Task: estimate the rVV10 result for Re2S2SeTe (space group P3m1).
Answer: net magnetization 0.08 Bohr magnetons per atom

Task: estimate the DFT-PBEsol result for α′-FeCo (under uniaxial strain of -3% in the [110] direction, other dimensions fixed).
Answer: net magnetization 2.19 Bohr magnetons per atom
In experiments on unstrained FeCo (Pm-3m), the saturation moment per atom is 2.42 μB (ordered alloy).

Q: What does PW91 give for Ru2SrPbO6 (space group Imm2)?
A: The net magnetization is 0.34 Bohr magnetons per atom.

Task: estimate the DFT-PBEsol result for GaFe2Mn (space group I4/mmm) (+1.5% equibiaxial strain in (001)).
Answer: net magnetization 0.00 Bohr magnetons per atom

Task: estimate the DFT (LDA) result for Cu2Mn6CO (space group P4/mmm).
Answer: net magnetization 1.66 Bohr magnetons per atom

Q: What does SCAN give for L21 Co2ZnGe?
A: The net magnetization is 0.26 Bohr magnetons per atom.

Task: estimate the mBJ result for NiMgKO6I (space group P312) (+2.4% equibiaxial strain in (0001)).
Answer: net magnetization 0.20 Bohr magnetons per atom

Q: What does vdW-DF-cx give for SbVS4 (space group P63/mmc) (spins ferromagnetic)?
A: The net magnetization is 0.15 Bohr magnetons per atom.

Q: What does DFT-PBE give for KMnP (space group P4/nmm) (+1.5% biaxial strain in the (001) plane) (remark: not the ground state)?
A: The net magnetization is 0.54 Bohr magnetons per atom.

Task: estimate the RPBE result for ordered MnGa0.5Al0.5 (space group Pmmm) (moments aligned ferromagnetically).
Answer: net magnetization 1.27 Bohr magnetons per atom

Task: estimate the DFT-r2SCAN result for Cr2ZrTiN4 (space group Pmm2) (remark: doubtful).
Answer: net magnetization 0.54 Bohr magnetons per atom

Q: What does DFT-PBEsol give for Al2CuCo (space group P4/mmm) (pressure: 4 GPa)?
A: The net magnetization is 0.06 Bohr magnetons per atom.

Q: What does vdW-DF-C09 give for W3Mn (space group R-3m) (on the lattice of W3Re)?
A: The net magnetization is 0.36 Bohr magnetons per atom.

Task: estimate the DFT-PBE result for VTiNb2O8 (space group C2/m) ([010]–[001] shear strain: +1.5%).
Answer: net magnetization 0.22 Bohr magnetons per atom

Task: estimate the DFT-PBE result for KScRu2O6 (space group Amm2).
Answer: net magnetization 0.16 Bohr magnetons per atom

Q: What does DFT-PBEsol give for Fe6LiGe3Si (space group R3m) (-1.2% uniaxial strain parallel to [0001])?
A: The net magnetization is 0.95 Bohr magnetons per atom.